Within r2SCAN-D4//ωB97X-D3(BJ), the reactant complex of the gas-phase silylation AlF3 + Si2Cl6 → Al(SiCl3)F2 + SiCl3F (singlet) (remark: not checked against measurements) is found to have a relative enthalpy ΔH at 298 K (isolated reactants taken as zero) of -54.0 kJ/mol.
An O atom (bonded to 4 In at 2.06 to 2.25 Å) in amorphous In-Ga-Zn-O (In:Ga:Zn = 4:1:1) (pristine, quenched model 6) was studied in r2SCAN with semicore states (remark: such values missed their lab check; a learned potential made the glass), where its C_Q (e²qQ/h) of ¹⁷O equals 2.13 MHz.
Within r2SCAN molecular dynamics, the carbon recoil atom in SiC (P6_3mc) (4H polytype, PKA on one of the inequivalent sites with 4 Si nearest neighbors, 192-atom supercell at 0 K, recoil along [0.45 0.55 -1 0.12], 26° from the direction to a bonded neighbor, impact parameter 0.8 Å with the C atom 3.0 Å ahead) is found to have a maximum PKA displacement at a recoil energy of 42.8 eV of 3.62 Å, a maximum PKA displacement at a recoil energy of 46.9 eV of 3.33 Å and a maximum PKA displacement at a recoil energy of 51.4 eV of 3.34 Å.
the transition state of the gas-phase reaction Ru(tmm)(CO)2 + HOSiH2OSiH2OH → RuH(OSiH2OSiH2OH)(tmm)(CO)2 (triplet path; second reactant: a molecular model of a pair of neighbouring silanols; surface modeled: silica; tmm: trimethylenemethane) was studied in ωB97X-D3(BJ), where its Mayer's bond order for the nascent ruthenium-oxygen bond equals 0.30.
Within HSE06-D3(BJ) on r2SCAN+rVV10 geometries, a bilayer of HfSSe (Se-Hf-S from the bottom) on SnS2 in AbC CbA stacking (sites lettered from the bottom, anions in capitals, strained to a common lattice) (remark: not checked against measurements; sensitive to the layer spacing, which this method didn't relax) is found to have a relative stacking energy (AbC AcB set to zero) of 104.89 meV per unit cell.
Within r2SCAN on HSE06 geometries, a lead substitutional on zirconium in baddeleyite (ZrO2) (charge +1, spin 1/2, about C1 symmetry, nucleus: Zr with 7 O at 2.08 to 2.23 Å, 2.08 Å from the atom with the most spin) (remark: the isotropic part is numerically unsure by about 3 MHz; the isotropic part lacks core polarization; in a test radical the isotropic part was over 25% off the all-electron value) is found to have an isotropic component of the ⁹¹Zr hyperfine tensor of 11.2 MHz.
Within DD-PBE0, O-vacancy defect in a-InGaZnO4 cooled at 3 K ps⁻¹ (remark: a learned potential made the glass; not checked against measurements; in r2SCAN it would probably ionise first at most sites; a larger cell would probably lower r2SCAN's barrier at most sites) is found to have a σ of the lowest one-hop vacancy barrier over sites, charge 0 of 0.44 eV.
Li/Si co-doped zinc-blende AlN (4.17% Li and 8.33% Si, as fractions of cation sites) (zero stress, one Al42Si4Li2N48 special quasirandom structure (SQS)) was studied in LDA (remark: not checked against measurements), where its E − Ewz equals 72.2 meV per formula unit.
Within PBE0-D3(BJ) on r2SCAN+rVV10 geometries, the reaction P-O + CH3OH → P-OCH3 + H-O of one molecule with one P-O bond in borophosphosilicate glass (Si28B6P4O75, B:P:Si = 3:2:14) (one typical site, d(P–O) = 1.57 Å, ∠P–O–Si = 123°, attacked P coordination 4 O, leaving O coordination 1 P + 1 Si) (remark: not checked against measurements; the glass is a bond-switching model) is found to have an energy of the pre-reaction complex relative to the gas-phase molecule and the bare glass of -0.56 eV.
Within GGA-PBEsol, polar orthorhombic (Pca21) Hf0.5Zr0.5O2 with uncompensated vacancies on 1.56% of the O sites ((001) film at 0% biaxial strain, one quasi-random Hf16Zr16O63 cell, uniform polarization reversal with oxygen crossing the cation planes, through Pbcm) (remark: not checked against measurements) is found to have a polarization switching barrier of 143.0 meV per formula unit, an end-point energy difference of the switching path (final minus initial) at fixed dopant arrangement of -0.1 meV per formula unit and a spontaneous polarisation along c, taken as half the switched charge of 66.1 μC cm⁻².
The band of the antisymmetric C-H stretch of CH3 bonded to C (6 modes per cell) at the reacting site after the step SiH3(NiPr2) → SiH3* + NiPr2* on clean Mo(110) surface (computational cell 1.1 nm² in area) was studied in rev-vdW-DF2 (remark: such values missed their lab check in r2SCAN+rVV10; the product may have lower forms), where its intensity-weighted band center in the harmonic approximation equals 3026 cm⁻¹.
Within r²SCAN, an O atom (bonded to 1 Ga and 2 Zn; to 1 In, 1 Ga and 2 Zn without the defect; 2.73 Å from the defect) at an O vacancy with one H 2.2 Å away (charge -1; as H on metal; the missing O was bonded to 3 Ga; the metals nearest to the vacant site are Ga at 1.6 Å, Ga at 1.6 Å, Ga at 2.5 Å, Ga at 3.2 Å and Ga at 3.3 Å) in amorphous In-Ga-Zn-O (In:Ga:Zn = 1:3:2) (remark: not checked against measurements; a learned potential made the glass; metals trap two of the electrons, and in HSE06 such forms are almost never as stable as charge +1; without the cell's charged background, about 0.2 eV higher per unit of positive charge; with the core hole its sign may differ) is found to have an initial-state O 1s core-level shift (CLS) from the mean O binding energy in the defect-free film of 0.10 eV and an O 1s BE shift (initial state only, same atom, defective minus pristine) of -0.39 eV.
the reaction Ni(CH2CHCH2)(Cp)* → Ni(CH2CHCH)(Cp)* + H* on Al-terminated Ni2Al3(10-11) was studied in rev-vdW-DF2 (remark: this method missed its lab check; the barrier may be too low, as DFT didn't follow the whole path), where its energy barrier for the surface reaction from the adsorbed initial state equals 0.53 eV and its energy of the activated complex relative to the reactant in the gas phase equals -0.62 eV.
Within r²SCAN, carbon diffusing interstitially in zircon-type ZrSiO4 (path: the lowest for long-range travel along one line, charge -2) (remark: not checked against measurements) is found to have a migration barrier Em of 1.59 eV.
Within LAK ΔSCF on r2SCAN geometries, a Zn atom (with a share of the trapped electrons; neighbours O at 2.01, 2.04 and 2.04 Å; nearest metal Zn at 2.45 Å; 1.74 Å from the defect) at an O vacancy holding one H (charge -1; as H on metal; the missing O was bonded to 4 Zn; nearest metals Zn at 1.7 Å, Zn at 1.7 Å, Zn at 1.9 Å, Zn at 2.3 Å and Zn at 3.2 Å) in amorphous In-Zn mixed oxide with a molar In-to-Zn ratio of 1:2 (remark: not checked against measurements; a learned potential made the glass; it may ionize in a larger cell; metals trap two of the electrons, and in HSE06 such forms are almost never as stable as charge +1; without the cell's charged background, about 0.2 eV higher per unit of positive charge) is found to have a Zn 2p XPS binding energy shift vs. the mean over Zn atoms in the defect-free film of -0.10 eV.
The etch step *Sn + *OH + HBr(g) → *Sn-Br + H2O(g) (HBr turning OH into H2O) on hydroxylated rutile SnO2(110), with 4.7 terminal OH and 4.7 bridging OH per nm² (1.29 nm² cell) was studied in RPBE//r2SCAN+rVV10 (remark: not checked against measurements; sensitive to the slab's thickness), where its reactant adsorption energy (negative if bound) equals 0.05 eV, its E_rxn (non-interacting products minus non-interacting reactants) equals -0.37 eV, its energy of reaction from infinitely separated reactants to surface-bound products prior to desorption equals -0.36 eV and its E_des of the gaseous product equals -0.01 eV.
Within r2SCAN-D4//ωB97X-D3(BJ), the gas-phase dissociative ionization e⁻ + Al(NMe2)3 → Al(NMe2)2 + NMe2⁺ (rearranged) + 2 e⁻ (remark: not checked against measurements) is found to have a thermochemical onset at 0 K of 9.62 eV.
Within PBEsol on HSE06 geometries, Mg on Al's site next to Mg on Al's site in α-Al2O3 (R-3c) (charge -1, spin 1/2, about C1 symmetry) is found to have an integrated spin density summed over all Al sites of 0.00 electrons, an integrated spin density summed over all Mg sites of 0.00 electrons and an integrated spin density summed over all O sites of 1.00 electrons.
Within harmonic transition-state theory on RPBE//rev-vdW-DF2, the reaction Ir(Me-amd)(CO)2* → Ir(Me-amd)(CO)* + CO* on Ir(111) precovered with 6.2 CH3 per nm² (1.61 nm² cell, Me-amd: N,N'-dimethylacetamidinate) (remark: may be too fast, as any rise to the separated fragments isn't counted) is found to have a log10 γ (reaction probability per gas-phase collision with the surface, no blocking by the layer, 300 °C) of -20.5.
tin adatom on free-standing single-layer 1T-PtSe2 was studied in dielectric-dependent range-separated hybrid r2SCAN (remark: such values missed their lab check), where its charge-state transition level (0/-) referenced to the VBM equals 2.14 eV, its charge-state transition level (0/-) under the CBM equals 0.33 eV and its charge-state transition energy E(0/-1) on the absolute vacuum scale equals -4.30 eV.
Within ωB97M-V/SMD//B3LYP-D4, transition state 2 of the aqueous-phase Al(OH)2(H2O)-AsH2 + HBr reaction (Al–As scission, cluster model of AlAs) (3 further explicit waters, etchant at 1 mol/L, its parts already together, direct path with no adduct; at this point: Al-Br forms and Al-As breaks) is found to have a WBI(Al–As_leaving) of 0.57, an IAO charge on the central Al atom of 1.32 e, a leaving-arsenic IAO charge of 0.33 e and a Wiberg index of the developing Al···Br bond of 0.26.
An oxygen divacancy (Vac_O–Vac_O) in hexagonal La2O3 (charge +1, spin 1/2, on the O site with 6 La at a mean 2.73 Å and the O site with 4 La at a mean 2.39 Å, about Cs symmetry, nucleus: La with 6 O at 2.33 to 2.74 Å, 6.94 Å from the atom with the most spin) was studied in DD-PBE0 on HSE06 geometries, where its Voronoi atomic spin population ρ equals 0.081 electrons.
The lanthanum-lanthanum pair (La_Hf–La_Hf) in ferroelectric orthorhombic HfO2 (charge -1, spin 1/2, about C1 symmetry, nucleus: Hf with 7 O at 2.10 to 2.15 Å, 2.13 Å from the atom with the most spin) was studied in DD-PBE0 on HSE06 geometries (remark: this charge is never the stable one; the defect's images may have set the spin's place; the electron may be partly the host's own), where its Voronoi atomic spin population ρ equals -0.006 electrons.
The vacancy-aluminum pair (Vac_O–Al_Ge) in rutile GeO2 (P4_2/mnm) (charge 0, spin 1/2, about C2v symmetry, nucleus: Ge with 5 O at 1.83 to 1.90 Å, with the most spin, mean of 2 alike) was studied in HSE06 (remark: this charge is never the stable one; the isotropic part lacks core polarization), where its germanium-73 hyperfine tensor eigenvalue closest to zero equals -206 MHz, its ⁷³Ge principal hyperfine coupling constant of intermediate magnitude equals -206 MHz and its ⁷³Ge principal hyperfine coupling constant (largest in magnitude) equals -227 MHz.
An In atom (in C2H6In; bonded to 2 C, and to 2 O of the surface) of the adsorbed product of the step O-H* + InMe3 → O-InMe2* + CH4 on hydroxylated (111) surface of bixbyite-type In2O3 with a bridging OH coverage of 3.4 nm⁻² (at a coverage of 0.56/nm²) was studied in r2SCAN ΔSCF on r2SCAN+rVV10 geometries (remark: not checked against measurements; the product may have lower forms), where its XPS chemical shift of In 3d5/2 referenced to In bound to 3 C in gaseous In(CH3)3 equals -1.73 eV, its In 3d5/2 initial-state shift vs. In bonded to 3 C in gas-phase InMe3 equals -0.63 eV and its final-state (screening) contribution to the In 3d5/2 core-level shift relative to In bonded to 3 C in gaseous InMe3 equals -1.10 eV.
Within HSE06 at r2SCAN's lattice, the oxygen-germanium pair (O_C–Ge_C) in diamond (C) (charge state -2, Cs symmetry) is found to have a bond length r(O–C) in the defect centre of 1.255 Å.
The gallium-gallium pair (Ga_Mg–Ga_Mg) in MgO (Fm-3m) (charge -1, spin 1/2, about C2h symmetry, nucleus: Mg with 6 O at 2.01 to 2.12 Å, 4.24 Å from the atom with the most spin, mean of 4 alike) was studied in r2SCAN on HSE06 geometries (remark: this charge is never the stable one; the isotropic part lacks core polarization), where its ²⁵Mg isotropic hyperfine coupling constant equals -2.47 MHz and its b(²⁵Mg) = (A∥ − a)/2 equals -0.23 MHz.
A random atom in amorphous In-Ga-Zn-O (In:Ga:Zn = 2:1:2) (no defects) was studied in HSE06 ΔSCF on r2SCAN geometries (remark: not checked against measurements; a learned potential made the glass), where its mean O 1s binding-energy shift of the 3 sites coordinated by 2 In and 2 Ga, referenced to the mean for O in the defect-free film equals 0.25 eV, its O 1s core-level shift (CLS) averaged over the 5 sites with 2 In, 1 Ga and 1 Zn as bonded neighbours, referenced to the mean O binding energy in the defect-free film equals 0.11 eV, its mean O 1s binding-energy shift of the 8 sites coordinated by 2 In and 2 Zn, referenced to the mean for O in the defect-free film equals -0.09 eV, its mean O 1s binding-energy shift of the 7 sites coordinated by 3 In and 1 Zn, referenced to the mean for O in the defect-free film equals -0.05 eV, its O 1s core-level shift (CLS) averaged over the 6 sites with 1 In, 1 Ga and 1 Zn as bonded neighbours, referenced to the mean O binding energy in the defect-free film equals -0.16 eV and its O 1s core-level shift (CLS) averaged over the 3 sites with 1 In, 1 Ga and 2 Zn as bonded neighbours, referenced to the mean O binding energy in the defect-free film equals 0.14 eV.
The reaction Ge-O-H* + SiCl4 → Ge-O-SiCl3* + HCl (next cycle's ligand exchange; following O-H* + GeCl4 → O-GeCl3* + HCl and then O-GeCl3* + H2O → O-GeCl2(OH)* + HCl and then O-GeCl2(OH)* + H2O → O-GeCl(OH)2* + HCl and then O-GeCl(OH)2* + H2O → O-Ge(OH)3* + HCl; the grafted Ge is bonded to one O of the surface) on α-cristobalite SiO2(101) with a single-silanol surface concentration of 4.9 × 10¹⁴ cm⁻² (simulation box cross-sectional area: 1.63 nm2) was studied in transition-state theory on HSE06-D3(BJ)//r2SCAN+rVV10 with a CCSD(T) cluster correction (remark: r2SCAN+rVV10 missed its lab check on barriers; a lower path may exist), where its base-10 logarithm of the forward reaction rate (s⁻¹ per vacant site) for the gaseous reactant at 1 Torr and 100 °C equals -5.2, its base-10 logarithm of the forward reaction rate (s⁻¹ per vacant site) for the gaseous reactant at 1 Torr and 200 °C equals -3.9, its base-10 logarithm of the forward reaction rate (s⁻¹ per vacant site) for the gaseous reactant at 1 Torr and 300 °C equals -2.9, its base-10 logarithm of the forward reaction rate (s⁻¹ per vacant site) for the gaseous reactant at 1 Torr and 400 °C equals -2.3, its base-10 logarithm of the forward reaction rate constant (s⁻¹) from the adsorbed complex at 100 °C equals 0.0 and its base-10 logarithm of the forward reaction rate constant (s⁻¹) from the adsorbed complex at 200 °C equals 2.5.
V,N-codoped polar orthorhombic ZrO2 (Pca2₁) with V on 3.12% of cation sites and N on 1.56% of anion sites (fully relaxed, one Zr31VO63N SQS, uniform switching through the tetragonal P4_2/nmc structure) was studied in GGA-PBEsol (remark: not checked against measurements), where its polarization switching barrier equals 38.6 meV per formula unit, its end-point energy difference of the switching path (final minus initial) at fixed dopant arrangement equals 2.2 meV per formula unit and its spontaneous polarisation along c, taken as half the switched charge equals 51.8 μC cm⁻².
The reaction B-C + CH3OH → B-OCH3 + H-C of one molecule with one B-C bond in H-containing amorphous SiBCN (8 at.% H, simulated as Si28B24N54C8H10) (one 1.64 Å bond picked for low TS energy, with 1 N and 2 C on the attacked B and 2 B and 2 Si on the leaving C, whose other bonds make 91°, 117° and 121° with the reacting bond) was studied in r2SCAN on r2SCAN+rVV10 geometries (remark: the same calculation in r2SCAN+rVV10 missed its lab check on reaction energies; the glass is a bond-switching model; this glass's gap and easiest reactions may be those of defects; the molecule splits at another bond first), where its energy change on reaction, starting from the free gas and the gas-free glass (negative when favoured) equals -1.64 eV.
the protolytic elimination of HF from HfCl3F + HCl to form HfCl4 in the gas phase was studied in transition-state theory with Eckart tunneling on r2SCAN-D4//ωB97X-D3(BJ) (remark: the same calculation in ωB97M-V missed its lab check on rates), where its log₁₀ of the rate coefficient in cm³ molecule⁻¹ s⁻¹ at 100 °C in the high-pressure limit equals -15.3, its log₁₀ of the rate coefficient in cm³ molecule⁻¹ s⁻¹ at 200 °C in the high-pressure limit equals -14.8, its log₁₀ of the rate coefficient in cm³ molecule⁻¹ s⁻¹ at 300 °C in the high-pressure limit equals -14.5 and its log₁₀ of the rate coefficient in cm³ molecule⁻¹ s⁻¹ at 400 °C in the high-pressure limit equals -14.3.